Computed values

NiAl(110)/O-terminated α-quartz SiO$_{2}$(0001) coincidence interface with Ta substituted on Al sites, 1 solute per 1.74 nm², 15:8 surface unit cell match, twist angle 30°, SiO$_{2}$ strain 2.9% and 0.8% / RPBE (remark: not checked against measurements; an idealized interface, with no sites tried inside the SiO2; the partner has distorted) / impurity segregation energy at the most favourable site with respect to a substitutional lattice site in bulk NiAl (negative = exothermic) -0.82 eV